crystal, system, functional, remark, result
"freestanding (111)-oriented ZrO2 thin film 5 cation layers thick, cut from the ferroelectric orthorhombic Pca2_1 phase", "polar axis c, in-plane lattice relaxed, with areas as cut, with 1 × (OH⁻ added on the positive face and H⁺ added on the negative face) per 46 Å² cell", r2SCAN+rVV10, not checked against measurements; sensitive to the arrangement of H; the k-mesh can miss a band edge, "electron affinity (EA) based on the bulk conduction band edge, on the face with positive polarisation charge 2.11 eV; electron affinity from the bulk CBM at the negative polar surface 2.14 eV"
"slab model of the monoclinic Hf0.5Zr0.5O2 (001) surface (P21/c, free-standing, 2 cation layers)", "layered Hf/Zr ordering, 2 adsorbed H2O per face, 27 Å² surface cell", HSE06 on r2SCAN+rVV10 geometries, not checked against measurements; sensitive to the arrangement of H; the k-mesh can miss a band edge, "electron affinity Eea of the termination with the higher vacuum energy, using the bulk conduction band edge 1.74 eV; bulk-referenced electron affinity (lower-vacuum-level side) 1.49 eV"
self-supporting (100)-cut sheet of tetragonal anatase (I41/amd) TiO2 made up of 12 layers of cations, bare surfaces, one-shot HSE06 on r2SCAN+rVV10 orbitals and geometries, not checked against measurements; one-shot gaps come out too wide in this compound; the k-mesh can miss a band edge, electron affinity Eea of the termination with the higher vacuum energy 3.99 eV; χ (surface with lower E_vac) 3.97 eV; calculated energy gap (counting any surface states) 4.08 eV
unsupported (-201) thin film of β-phase (C2/m) Ga2O3 with a thickness of 6 cation layers, "Miller indices referred to a 12.2 × 3.0 × 5.8 Å cell, 2×1 surface cell, 2 H2O adsorbed per 45 Å² cell on each surface", one-shot HSE06 on r2SCAN+rVV10 orbitals and geometries, not checked against measurements; sensitive to the arrangement of H; the k-mesh can miss a band edge, depth of the bulk conduction band minimum below the mean vacuum level of the two faces 4.72 eV
"freestanding (101)-oriented HfO2 thin film 8 cation layers thick, cut from the ferroelectric orthorhombic Pca2_1 phase", "c-axis polarization, per 36 Å² cell: 1 extra Cl⁻ on the positive side, 1 extra H⁺ on the negative side", r2SCAN+rVV10, not checked against measurements; sensitive to the arrangement of H; the k-mesh can miss a band edge, "electron affinity (EA) based on the bulk conduction band edge, on the face with positive polarisation charge 2.58 eV; electron affinity from the bulk CBM at the negative polar surface 1.20 eV"
"theta-Al2O3 (001) slab model (space group C2/m, 6 cation layers, no substrate)", "Miller indices referred to a 11.8 × 2.9 × 5.6 Å cell, 2×1 surface cell, 2 HCl adsorbed per 34 Å² cell on each surface", one-shot HSE06 on r2SCAN+rVV10 orbitals and geometries, not checked against measurements; sensitive to the arrangement of H; the k-mesh can miss a band edge, depth of the bulk conduction band minimum below the mean vacuum level of the two faces 2.55 eV
free-standing (110) film of 5 cation layers cut from zinc blende (F-43m) AlN, "Miller indices referred to a 4.4 × 4.4 × 4.4 Å cell, clean surface", r2SCAN+rVV10, not checked against measurements; the k-mesh can miss a band edge, depth of the bulk conduction band minimum below the mean vacuum level of the two faces 2.70 eV